Computed values

Crystal, Case, Functional, Remark, Bulk-referenced IP of the surface with the higher vacuum energy [eV], "IP (bulk VBM, lower-vacuum-level side) [eV]"
"freestanding Hf0.5Zr0.5O2 membrane with (111) faces and 8 cation layers, derived from the centrosymmetric Pbcn polymorph", "clean slab, Hf and Zr on alternating planes, indexed to a 4.9 × 5.7 × 5.2 Å bulk cell", one-shot HSE06 on r2SCAN+rVV10 orbitals and geometries, this method missed its lab check; it may have no barrier to the lower form; only metastable; the k-mesh can miss a band edge, 8.62, 8.37